DFT results

ordered TiI0.5Cl2.5 in No. 38 / hybrid DFT (HSE06) / calculated smallest direct gap 2.40 eV / calculated electronic band gap Eg with SOC included 2.36 eV
Nb2NiO6 in No. 12 / hybrid DFT (HSE06) / calculated smallest direct gap 3.35 eV [expt.: Nb2NiO6 (columbite-type orthorhombic, Pbcn): band gap = 2.2 eV]